DFT results

Task: estimate the r²SCAN result for Ba3In2O6 (space group I4/mmm) (T/K = 300).
Answer: wavenumber below which vibrational modes carry 50% of the heat current 53 cm⁻¹ and wavenumber below which vibrational modes carry 90% of the heat current 356 cm⁻¹

Q: What does r²SCAN give for La3Y13O24 (space group C2) (at 300 K)?
A: The wavenumber below which vibrational modes carry 50% of the heat current is 54 cm⁻¹ and the wavenumber below which vibrational modes carry 90% of the heat current is 108 cm⁻¹.

Q: What does r²SCAN+rVV10 give for Sr5Al2As6 (space group Pbam) (T/K = 300)?
A: The wavenumber below which vibrational modes carry 50% of the heat current is 44 cm⁻¹ and the wavenumber below which vibrational modes carry 90% of the heat current is 117 cm⁻¹.

Q: What does r²SCAN+U give for huntite-type neodymium ferroborate (T/K = 300)?
A: The wavenumber below which vibrational modes carry 50% of the heat current is 82 cm⁻¹ and the wavenumber below which vibrational modes carry 90% of the heat current is 225 cm⁻¹.

Q: What does r²SCAN+U give for chromium niobate (space group C2/m) (T/K = 600)?
A: The wavenumber below which vibrational modes carry 50% of the heat current is 82 cm⁻¹ and the wavenumber below which vibrational modes carry 90% of the heat current is 298 cm⁻¹.

Task: estimate the r²SCAN result for Ag3F8 (space group P21/c) (T/K = 300).
Answer: wavenumber below which vibrational modes carry 50% of the heat current 42 cm⁻¹ and wavenumber below which vibrational modes carry 90% of the heat current 164 cm⁻¹

Task: estimate the r²SCAN+rVV10 result for Ba2Zr3S8 (space group C2/m) (T/K = 600).
Answer: wavenumber below which vibrational modes carry 50% of the heat current 33 cm⁻¹ and wavenumber below which vibrational modes carry 90% of the heat current 108 cm⁻¹

Task: estimate the r²SCAN result for NiZr2S4 (space group Cm) (T/K = 300).
Answer: wavenumber below which vibrational modes carry 50% of the heat current 52 cm⁻¹ and wavenumber below which vibrational modes carry 90% of the heat current 108 cm⁻¹

Q: What does r²SCAN give for SrGe4O9 (space group P321) (T/K = 300)?
A: The wavenumber below which vibrational modes carry 50% of the heat current is 101 cm⁻¹ and the wavenumber below which vibrational modes carry 90% of the heat current is 341 cm⁻¹.

Task: estimate the r²SCAN result for ordered Sr0.5Ca0.5O2 (space group C2) (T/K = 300).
Answer: wavenumber below which vibrational modes carry 50% of the heat current 75 cm⁻¹ and wavenumber below which vibrational modes carry 90% of the heat current 186 cm⁻¹

Task: estimate the r²SCAN result for PrZnSbO (space group P4/nmm) (T/K = 600).
Answer: wavenumber below which vibrational modes carry 50% of the heat current 54 cm⁻¹ and wavenumber below which vibrational modes carry 90% of the heat current 359 cm⁻¹

Q: What does r²SCAN+rVV10 give for platinum diselenide (space group R-3m) (T/K = 300)?
A: The wavenumber below which vibrational modes carry 50% of the heat current is 62 cm⁻¹ and the wavenumber below which vibrational modes carry 90% of the heat current is 114 cm⁻¹.

Task: estimate the r²SCAN result for MnGa (space group R-3m) (at 300 K).
Answer: wavenumber below which vibrational modes carry 50% of the heat current 46 cm⁻¹ and wavenumber below which vibrational modes carry 90% of the heat current 147 cm⁻¹

Q: What does r²SCAN+U give for LaNiB3O7 (space group Cmme) (at 600 K)?
A: The wavenumber below which vibrational modes carry 50% of the heat current is 103 cm⁻¹ and the wavenumber below which vibrational modes carry 90% of the heat current is 677 cm⁻¹.

Task: estimate the r²SCAN result for Ca4Ta2O9 (space group P-3c1) (T/K = 600).
Answer: wavenumber below which vibrational modes carry 50% of the heat current 60 cm⁻¹ and wavenumber below which vibrational modes carry 90% of the heat current 191 cm⁻¹

Task: estimate the r²SCAN result for KPd2O3 (space group R-3m) (at 300 K).
Answer: wavenumber below which vibrational modes carry 50% of the heat current 71 cm⁻¹ and wavenumber below which vibrational modes carry 90% of the heat current 245 cm⁻¹

Q: What does r²SCAN give for Ba4PdO6 (space group R-3c) (T/K = 300)?
A: The wavenumber below which vibrational modes carry 50% of the heat current is 46 cm⁻¹ and the wavenumber below which vibrational modes carry 90% of the heat current is 168 cm⁻¹.

Task: estimate the r²SCAN+U result for Mn2FeCr3O8 (space group R-3m) (at 300 K).
Answer: wavenumber below which vibrational modes carry 50% of the heat current 76 cm⁻¹ and wavenumber below which vibrational modes carry 90% of the heat current 212 cm⁻¹

Task: estimate the r²SCAN+rVV10 result for Ta2Te3 (space group C2/m) (T/K = 600).
Answer: wavenumber below which vibrational modes carry 50% of the heat current 33 cm⁻¹ and wavenumber below which vibrational modes carry 90% of the heat current 83 cm⁻¹

Q: What does r²SCAN+U give for YCrSeO6 (space group P-31c) (T/K = 600)?
A: The wavenumber below which vibrational modes carry 50% of the heat current is 93 cm⁻¹ and the wavenumber below which vibrational modes carry 90% of the heat current is 288 cm⁻¹.

Task: estimate the r²SCAN result for Sr4Cu2O7 (space group P21/c) (T/K = 300).
Answer: wavenumber below which vibrational modes carry 50% of the heat current 62 cm⁻¹ and wavenumber below which vibrational modes carry 90% of the heat current 146 cm⁻¹

Task: estimate the r²SCAN result for CdGeO3 perovskite (space group Pnma) (at 600 K).
Answer: wavenumber below which vibrational modes carry 50% of the heat current 70 cm⁻¹ and wavenumber below which vibrational modes carry 90% of the heat current 292 cm⁻¹

Q: What does r²SCAN give for BP3N6 (space group P21/c) (T/K = 300)?
A: The wavenumber below which vibrational modes carry 50% of the heat current is 116 cm⁻¹ and the wavenumber below which vibrational modes carry 90% of the heat current is 263 cm⁻¹.

Q: What does r²SCAN give for ordered Ga0.5Al0.5N (space group P3m1) (T/K = 600)?
A: The wavenumber below which vibrational modes carry 50% of the heat current is 115 cm⁻¹ and the wavenumber below which vibrational modes carry 90% of the heat current is 303 cm⁻¹.